First-principles data

| formula | space group | functional | bulk modulus K [GPa] |
|---|---|---|---|
| Ba2TaO3N | Immm | r2SCAN meta-GGA | 123 |
| YZnAsS | R-3m | r2SCAN meta-GGA | 70 |
| TaVO5 | Pnma | r2SCAN meta-GGA | 124 |
| Y3Cu2Si4 | C2/m | r2SCAN meta-GGA | 104 |